rev-vdW-DF2 predicts that rhombohedral FeSnS3 (R3m) (remark: not the ground state) has a mean atomic volume of 18.7 Å3/atom.
DFT-r2SCAN predicts that orthorhombic HfWO5 (Pmm2) (+1% equibiaxial strain in (001)) has a unit cell dimension a of 3.885 angstrom, a b-axis lattice constant of 13.34 angstrom, a unit cell dimension c of 3.871 angstrom, a mass per unit volume of 7.320 g/cm³, a mean distance to the closest neighbouring atom of 1.893 angstrom and a smallest first-neighbour distance of oxygen of 1.773 angstrom.
DFT-PBEsol gives orthorhombic Cs2Cd2Cl3Br3 (Pmm2) an E_form of -1.46 eV atom⁻¹.
GFN1-xTB (tight binding) gives a 2D form of W3S5Se (+2.25% uniaxial strain along the shortest lattice vector, other dimensions fixed) an electron effective mass of 0.39 m_0.